Calculated properties

[HSE06] alpha-Al2O3 in R-3c, Fe on Al's site, charge +1, spin 1, about C1 symmetry, nucleus: O with 1 Fe at 1.87 Å and 3 Al at 1.88 to 2.03 Å, 1.87 Å from the atom with the most spin, the lower in isotropic coupling's size of 2 such: isotropic ¹⁷O hyperfine coupling a = -0.49 MHz, axial ¹⁷O hyperfine coupling b (A∥ = a + 2b) = 4.75 MHz, quadrupole coupling eQVzz/h of ¹⁷O = -5.10 MHz, field-gradient asymmetry η = 0.74, net spin on the atom (in its Voronoi cell) = 0.001 electrons, net p spin on the atom (in its PAW sphere) = -0.005 electrons
[PBEsol on HSE06 geometries] low quartz (SiO2), arsenic at the silicon position complexed with fluorine at an interstitial site, charge +1, spin 1/2, about C1 symmetry, nucleus: O with 1 As at 1.68 Å and 1 Si at 1.68 Å, 2.38 Å from the atom with the most spin: isotropic ¹⁷O hyperfine coupling a = -1.13 MHz, axial ¹⁷O hyperfine coupling b (A∥ = a + 2b) = -9.66 MHz, quadrupole coupling eQVzz/h of ¹⁷O = -8.80 MHz, net spin on the atom (in its Voronoi cell) = 0.054 electrons
[PBEsol on HSE06 geometries] baddeleyite (ZrO2), carbon at the oxygen position, charge +1, spin 1/2, on the O site with 3 Zr at a mean 2.09 Å, about C1 symmetry, nucleus: O with 4 Zr at 2.12 to 2.30 Å, 2.6 Å from the atom with the most spin (remark: this charge is never the stable one): isotropic ¹⁷O hyperfine coupling a = -6.83 MHz, axial ¹⁷O hyperfine coupling b (A∥ = a + 2b) = -3.21 MHz, net spin on the atom (in its Voronoi cell) = 0.025 electrons
[DD-PBE0 on HSE06 geometries] B4 ZnO, copper at the zinc position complexed with a vacancy on the zinc sublattice, charge +1, spin 2, about C1 symmetry, nucleus: O with 1 Cu at 1.82 Å and 2 Zn at 1.95 Å, 1.82 Å from the atom with the most spin (remark: the ground state is unsure; sensitive to the k-mesh): isotropic ¹⁷O hyperfine coupling a = -8.24 MHz, axial ¹⁷O hyperfine coupling b (A∥ = a + 2b) = -13.9 MHz, quadrupole coupling eQVzz/h of ¹⁷O = -5.21 MHz, net spin on the atom (in its Voronoi cell) = 0.407 electrons
[HSE06] HfZrO4 in Pc, vacancy on the hafnium sublattice, polar orthorhombic phase, Hf and Zr in alternate (001) planes, charge -3, spin 1/2, about C1 symmetry, nucleus: O with 1 Hf at 2.11 Å, 1 Zr at 2.14 Å and 1 O at 2.20 Å, with the most spin (remark: this charge is never the stable one): isotropic ¹⁷O hyperfine coupling a = -45.7 MHz, axial ¹⁷O hyperfine coupling b (A∥ = a + 2b) = -123 MHz, quadrupole coupling eQVzz/h of ¹⁷O = -13.5 MHz, field-gradient asymmetry η = 0.29, net spin on the atom (in its Voronoi cell) = 0.810 electrons, net s spin on the atom (in its PAW sphere) = 0.012 electrons
[DD-PBE0 on HSE06 geometries] beta-Ga2O3 in C2/m, nickel at the gallium position, charge 0, spin 1/2, on the Ga site with 6 O at a mean 2.00 Å, about C1 symmetry, nucleus: O with 3 Ga at 1.88 to 2.13 Å and 1 Ni at 1.89 Å, 1.89 Å from the atom with the most spin: isotropic ¹⁷O hyperfine coupling a = -5.61 MHz, axial ¹⁷O hyperfine coupling b (A∥ = a + 2b) = 3.89 MHz, net spin on the atom (in its Voronoi cell) = -0.033 electrons
[PBEsol on HSE06 geometries] hexagonal La2O3, nitrogen at the oxygen position complexed with a vacancy on the lanthanum sublattice, charge +1, spin 1/2, on the O site with 4 La at a mean 2.39 Å, about C1 symmetry, nucleus: O with 1 N at 1.36 Å and 3 La at 2.59 to 2.67 Å, 1.36 Å from the atom with the most spin: isotropic ¹⁷O hyperfine coupling a = -6.88 MHz, axial ¹⁷O hyperfine coupling b (A∥ = a + 2b) = -28.0 MHz, quadrupole coupling eQVzz/h of ¹⁷O = -10.6 MHz, net spin on the atom (in its Voronoi cell) = 0.174 electrons
[HSE06] monoclinic HfO2 in P21/c, Al on Hf's site next to interstitial H, charge -1, spin 1/2, about C1 symmetry, nucleus: O with 4 Hf at 2.12 to 2.28 Å, 2.16 Å from the atom with the most spin (remark: this charge is never the stable one): isotropic ¹⁷O hyperfine coupling a = -3.53 MHz, axial ¹⁷O hyperfine coupling b (A∥ = a + 2b) = -6.78 MHz, net spin on the atom (in its Voronoi cell) = 0.087 electrons, net p spin on the atom (in its PAW sphere) = 0.020 electrons
[r²SCAN on HSE06 geometries] cassiterite (SnO2), vacancy on the tin sublattice, charge -2, spin 1, about Ci symmetry, nucleus: O with 2 Sn at 2.07 to 2.10 Å, with the most spin, mean of 2 alike (remark: this charge is never the stable one; in a test radical the isotropic part was over 25% off the all-electron value): isotropic ¹⁷O hyperfine coupling a = -50.5 MHz, axial ¹⁷O hyperfine coupling b (A∥ = a + 2b) = -62.9 MHz
[HSE06] InGaZnO4 in P2/m, tungsten at the indium position complexed with a vacancy on the gallium sublattice, Ga and Zn ordered in rows, charge +1, spin 1/2, on the In site with 6 O at a mean 2.19 Å, about C1 symmetry, nucleus: O with 2 Zn at 1.96 to 1.97 Å and 1 Ga at 2.15 Å, with the most spin (remark: not fully relaxed): isotropic ¹⁷O hyperfine coupling a = -49.3 MHz, axial ¹⁷O hyperfine coupling b (A∥ = a + 2b) = -129 MHz, quadrupole coupling eQVzz/h of ¹⁷O = -14.5 MHz, field-gradient asymmetry η = 0.10, net spin on the atom (in its Voronoi cell) = 0.884 electrons, net s spin on the atom (in its PAW sphere) = 0.013 electrons
[r²SCAN on HSE06 geometries] bixbyite In2O3 in Ia-3, zinc at the indium position complexed with a vacancy on the indium sublattice, charge -1, spin 1/2, on the In site with 6 O at a mean 2.18 Å and the In site with 6 O at a mean 2.19 Å, about C1 symmetry, nucleus: O with 1 Zn at 2.13 Å and 3 In at 2.17 to 2.20 Å, 2.88 Å from the atom with the most spin (remark: in a test radical the isotropic part was over 25% off the all-electron value): isotropic ¹⁷O hyperfine coupling a = -5.10 MHz, axial ¹⁷O hyperfine coupling b (A∥ = a + 2b) = -3.08 MHz